crystal & space group & system & functional & theoretical minimum direct energy gap [eV] & observed \\
\hline
AlB3N4 & P-6m2 & 6 GPa & DFT (LDA) & 3.468 & - \\
AlN & - & uniaxial ε_[0001] = +1.6%, ε⊥ = 0 & GW (G0W0@PBE) & 5.442 & unstrained AlN (P63mc): band gap = 6.02 eV \\
SnPtS4 & P2/m & (100) in-plane biaxial strain of +0.5% & DFT (LDA) & 0.899 & - \\
wurtzite SiGe & P63mc & uniaxial ε_[11-20] = -4.5%, ε⊥ = 0 & hybrid DFT (HSE06) & 1.075 & - \\
CsAu3O2 & P-3m1 & (10-10) in-plane biaxial strain of -2.25% & HSE06@PBE & 2.816 & - \\
pyrochlore Sc2Si2O7 & Fd-3m & 6 GPa & DFT-PBE & 3.999 & - \\
diamond (C) & - & (110) in-plane biaxial strain of +2% & GW (G0W0@PBE) & 6.752 & unstrained C (diamond, Fd-3m): smallest direct gap = 7.3 eV (Γ25'v to Γ15c) \\
Ga2AlP3 & P3m1 & +2% [0001] uniaxial strain & PBE0@PBE & 3.414 & - \\